1. monoclinic Co3FeB4 in #8: PBEsol+DMFT max. long-lived d moment (PM state) 0.429 μB, maximum instantaneous local moment of a d shell 1.724 μB, effective mass enhancement 1.544
2. orthorhombic Si7C5Ge2 in #44: SCAN+rVV10 DOS within ~0.4 eV of EF 0.105 states/eV per atom
3. orthorhombic Ir2TaYSb2 in #31: PET-OMAD-S+D3(BJ) (machine-learned potential) bulk modulus B 156 GPa
4. tetragonal HfCuP2 (1 0 1) in #129, t_film = 9.9 Å: r2SCAN+SOC surface energy σ 1.3 J m⁻²
5. monoclinic Ge3Sb2SeTe5 in #8: DFT-LDA (remark: doubtful) DOS within ~0.4 eV of EF 0.271 states/eV per atom
6. Sr3InO in Pm-3m, Sn substituting for In, 1 in 7: vdW-DF2 (remark: doubtful: it includes the strain energy of another functional's geometry) substitution energy E_sub -1.0 eV
7. lanthanum dititanate, slab cut parallel to the (110) plane, thickness ≈ 12 Å, indices referred to the ordered cell, Se substituted for the outermost O: mBEEF computed lowest direct bandgap 3.099 eV
8. RuRhAlSi in F-43m, (110) surface, 6.2 Å film: HSE06 hybrid DFT computed band gap Eg 0.0 eV